Within PBE+D3(BJ), AsB2N (P-4m2) (+1% (100) biaxial strain) is found to have a strain-induced change in total energy of 2.861 meV per atom and a mean in-plane stress σ∥ (positive = tensile) of 5.017 GPa.
Within PBE, La2O2Te (I4/mmm) (+1.5% biaxial strain in the (001) plane) is found to have a theoretical lowest direct bandgap of 2.240 eV.